DFT results

## lead(II) titanate in Cc, #9
r2SCAN meta-GGA results
⟨q_Bader⟩(Pb): 1.35 e
⟨q_Bader⟩(Ti): 2.31 e
⟨q_Bader⟩(O): -1.22 e

## intermetallic MnCo5 in P4/mmm, #123
r2SCAN meta-GGA results
⟨q_Bader⟩(Mn): 0.45 e
⟨q_Bader⟩(Co): -0.09 e